First-principles data

Q: What does r²SCAN give for C5Ti8 (space group R-3m)?
A: The Ti-projected mean phonon frequency is 281 cm^-1 and the C-projected mean phonon frequency is 583 cm^-1.

Q: What does r²SCAN give for Ir4Sc3Sn (space group R-3m)?
A: The Sc-projected mean phonon frequency is 247 cm^-1, the Ir-projected mean phonon frequency is 107 cm^-1 and the Sn-projected mean phonon frequency is 149 cm^-1.

Q: What does r2SCAN+U give for BiFeMnO6Sr (space group R3)?
A: The Sr-projected mean phonon frequency is 142 cm^-1, the Bi-projected mean phonon frequency is 93 cm^-1, the Mn-projected mean phonon frequency is 335 cm^-1, the Fe-projected mean phonon frequency is 251 cm^-1 and the O-projected mean phonon frequency is 390 cm^-1.

Task: estimate the r²SCAN result for Ba2Ca(BO3)2 (space group R-3m).
Answer: Ba-projected mean phonon frequency 98 cm^-1, Ca-projected mean phonon frequency 255 cm^-1, B-projected mean phonon frequency 885 cm^-1 and O-projected mean phonon frequency 441 cm^-1

Q: What does r²SCAN give for PrRh2Ge2 (space group I4/mmm)?
A: The Pr-projected mean phonon frequency is 103 cm^-1, the Rh-projected mean phonon frequency is 163 cm^-1 and the Ge-projected mean phonon frequency is 187 cm^-1.

Task: estimate the r²SCAN result for MnSSeZn (space group R3m).
Answer: Zn-projected mean phonon frequency 147 cm^-1, Mn-projected mean phonon frequency 161 cm^-1, Se-projected mean phonon frequency 156 cm^-1 and S-projected mean phonon frequency 248 cm^-1

Q: What does r2SCAN+U give for AgCoF6In (space group P-31c)?
A: The Ag-projected mean phonon frequency is 83 cm^-1, the Co-projected mean phonon frequency is 212 cm^-1, the In-projected mean phonon frequency is 174 cm^-1 and the F-projected mean phonon frequency is 280 cm^-1.

Task: estimate the r2SCAN+U result for B2CoGeO6 (space group R-3).
Answer: Co-projected mean phonon frequency 203 cm^-1, Ge-projected mean phonon frequency 282 cm^-1, B-projected mean phonon frequency 906 cm^-1 and O-projected mean phonon frequency 557 cm^-1

Task: estimate the r²SCAN result for K3O8SnTl3 (space group R-3m).
Answer: K-projected mean phonon frequency 140 cm^-1, Tl-projected mean phonon frequency 109 cm^-1, Sn-projected mean phonon frequency 194 cm^-1 and O-projected mean phonon frequency 366 cm^-1

Task: estimate the r²SCAN result for AlCDy3 (space group Pm-3m).
Answer: phonon band center 184 cm^-1, ΘD from the first moment of the phonon DOS 352 K, largest gap in the vibrational density of states (VDOS) 70 cm^-1, vibrational zero-point energy 34.2 meV/atom and isochoric specific heat capacity (298 K) 0.216 J/(g K)

Q: What does r²SCAN give for LaOS (space group Cmce)?
A: The La-projected mean phonon frequency is 136 cm^-1, the O-projected mean phonon frequency is 353 cm^-1 and the S-projected mean phonon frequency is 224 cm^-1.

Q: What does r²SCAN give for CrCuS3Sr (space group Cmcm)?
A: The phonon band center is 194 cm^-1, the ΘD from the first moment of the phonon DOS is 372 K, the largest gap in the vibrational density of states (VDOS) is 0 cm^-1, the vibrational zero-point energy is 36.0 meV/atom and the isochoric specific heat capacity (298 K) is 0.460 J/(g K).